Calculated properties

Within PBEsol, MoW2O9 in Cmmm is found to have a heat of formation of -2.09 eV/atom.
Within PET-OMAD-S (machine-learned potential), Ga2AlAsNP in C2221 is found to have a heat of formation of -0.46 eV/atom.
TiMoCu2 in Pmn21 was studied in LDA (remark: doubtful: it includes the strain energy of another functional's geometry), where its heat of formation equals 0.17 eV/atom.
Within PBEsol, ordered Ga0.75Al0.25N in Pm is found to have a heat of formation of -0.83 eV/atom.
CuAg2TeS3Cl in Cm was studied in PET-OMat-S+D3(BJ) (machine-learned potential), where its heat of formation equals -0.26 eV/atom.
Within PBEsol, Cs4SnPb3Cl12 in Im-3m is found to have a heat of formation of -1.53 eV/atom.
Within PBEsol, Ti2V2Si3Ge in Fmm2 is found to have a heat of formation of -0.46 eV/atom.
Within rev-vdW-DF2, a 2D sheet of Pt3S2Se4 in C2/m (1 layer) is found to have a heat of formation of -0.31 eV/atom.